DFT results

We ran r2SCAN molecular dynamics on one impact of a neutral 50 eV Ar atom on F-covered α-cristobalite SiO2(101) (4.9 F atoms/nm²) (incident along the normal, on a line that passes 0.67 Å from F 0.9 Å above the top and 1.21 Å from Si 0.6 Å below the top, slab at 0 K) (remark: not checked against measurements; one trajectory, not a mean) and found that its number of slab bonds broken and not re-formed between the remaining atoms after relaxation is 1 and its post-relaxation number of new bonds between the remaining slab atoms is 1.
We ran r2SCAN molecular dynamics on one impact of a neutral 50 eV Ar atom on β-Si3N4(0001) carrying 6.0 nm⁻² NH2 and 6.0 nm⁻² NH, NH2-to-Cl exchanged at 6.0 nm⁻² (incident along the normal, aimed at a point 0.1 Å from the highest Si atom, on a line that passes 1.00 Å from Cl 1.7 Å above the top and 0.10 Å from Si 0.1 Å below the top, slab at 0 K) (remark: not checked against measurements; an atom too slow to escape was removed all the same; one trajectory, not a mean) and found that its number of slab bonds broken and not re-formed between the remaining atoms after relaxation is 0.00.